Computed values

r²SCAN+rVV10 gives the reaction In(CH3)3(g) + NH2* → NH(In(CH3)2)* + CH4(g) (exchange with a surface group; the two bonds swap partners) at a surface Ga atom on otherwise bare GaN(10$\bar{1}$0) (adjacent N-H group, surface supercell of 1.32 nm²) (remark: other bonds change too) a d(In–N) at the TS (bond formed) of 2.18 Å, a d(C–H) at the TS (bond formed) of 1.45 Å, a transition-state interatomic distance of the In–C bond broken in the reaction of 2.52 Å, a transition-state interatomic distance of the N–H bond broken in the reaction of 1.30 Å and a lower bound on the TS imaginary frequency of 1437 cm⁻¹.